{"formula": "Hf2O6Ti", "sg": "Cc", "xc": "r2SCAN meta-GGA", "atomic volume [Å^3/atom]": 11}